formula & symmetry & case & functional & remark & result \\
\hline
LiMgAsO4 & Pnma & electrons & HSE06+SOC & - & Seebeck coefficient at 900 K (doping 1e+18 per cm³) -548 μV/K; Seebeck coefficient at 900 K (doping 1e+19 per cm³) -351 μV/K; Seebeck coefficient at 900 K (doping 1e+20 per cm³) -168 μV/K \\
CrScMgS$_{4}$ & Imma & absolute temperature 600 K & r²SCAN & - & frequency below which heat is carried in 100 nm grains (50%) 71 cm-1; frequency below which heat is carried in 100 nm grains (90%) 197 cm-1 \\
U$_{3}$SrK$_{4}$O$_{12}$ & Im-3m & - & r2SCAN+SOC & - & undoped Seebeck coefficient (900 K) 983 μV/K \\
InAsO$_{4}$·H$_{2}$O & P-1 & - & r²SCAN & without LO-TO splitting & top optical phonon 3385 cm⁻¹ \\
hexagonal ZnRbF$_{3}$ & P6$_{3}$/mmc & valence-band holes & r2SCAN+SOC & The holes are so heavy that they may hop rather than move in bands, which the calculation assumes & Seebeck coefficient at 300 K (doping 1e+18 per cm³) 810 μV/K; Seebeck coefficient at 300 K (doping 1e+19 per cm³) 612 μV/K; Seebeck coefficient at 300 K (doping 1e+20 per cm³) 413 μV/K; Seebeck coefficient at 300 K (doping 1e+21 per cm³) 214 μV/K \\
monoclinic WCdSr$_{2}$O$_{6}$ & - & valence-band holes & r2SCAN+SOC & - & highest power factor over relaxation time (300 K) 23 ×10¹⁰ W/(m K² s); highest power factor over relaxation time (600 K) 28 ×10¹⁰ W/(m K² s); highest power factor over relaxation time (900 K) 27 ×10¹⁰ W/(m K² s) \\
BeGeAs$_{2}$ & I-42d & - & HSE06+SOC & - & undoped conductivity over relaxation time (a, 600 K) 4.7e-05 ×10¹⁸ per Ω m s; undoped conductivity over relaxation time (a, 900 K) 0.0045 ×10¹⁸ per Ω m s; undoped conductivity over relaxation time (c, 600 K) 3.3e-05 ×10¹⁸ per Ω m s; undoped conductivity over relaxation time (c, 900 K) 0.0033 ×10¹⁸ per Ω m s \\
ZrS$_{2}$ & R-3m & - & HSE06+SOC & - & undoped carriers of each sign (900 K) 1.2e+16 per cm³ \\